Computed values

When GeSi₃ (space group Pm) (-3% biaxial strain in the (001) plane) is calculated with GFN1-xTB (tight binding), the E_strain is 23.29 meV/atom and the mean biaxial stress (tension positive) is -5.668 GPa.
We ran PBE on LaNbSe4 (space group I41/a) (-2% biaxial strain in the (001) plane) and found that its strain perpendicular to the (001) plane is 2.571 %.
When antiperovskite GaFe₃C (no spin) is calculated with PBEsol, the mean atomic volume is 10.1 Å^3/atom.
We ran PET-OMAD-S (machine-learned potential) on Ti2MoCN2 (space group Imm2) and found that its lowest ω_opt(Γ) (< 0 if imaginary) is 171.7 cm-1.
When Ba₂Ge₂S₃Se₃ (space group C2/m) is calculated with rev-vdW-DF2, the enthalpy of formation is -0.95 eV/atom.
When NbHfO₄ (space group Pmn2₁) is calculated with PBE, the average DOS within approximately ±0.4 eV of the Fermi level is 0.384 states/eV per atom.
We ran PBEsol on CuAu-I ordered InGaAs₂ (+0.5% biaxial strain in the (001) plane) and found that its calculated electronic band gap is 0.00 eV. When Ga0.5In0.5As (alloy, F-43m) is measured, the band gap is 0.72 eV (polycrystal, 300 K, direct, n = 5e16 to 2.5e18 cm-3, photoconductivity).
When Ta₂CaBa₃O₉ (space group P6₃/mmc) is calculated with HSE06@PBE, the calculated direct band gap is 5.433 eV.
We ran PBE+D3(BJ) on YBiO₂Te (space group I4mm) (+2.4% uniaxial strain along [100]) (remark: doubtful) and found that its εs is 58.6.
When A15 AlV₃ (spins ferromagnetic) is calculated with PBE, the unit cell dimension a is 4.805 Å, the crystal density is 5.383 g/cm^3 and the average distance from each atom to its closest neighbor is 2.473 Å. Measurements on AlV3 (A15, Pm-3n) find a = 4.85 Å.
When Si₅CGe₄ (space group Imm2) is calculated with LDA (remark: without LO-TO splitting), the highest optical phonon frequency at Γ is 738 cm-1.
We ran PBEsol on Zn3HgTe4 (space group P-43m) (at 2 GPa) and found that its calculated direct band gap is 0.791 eV.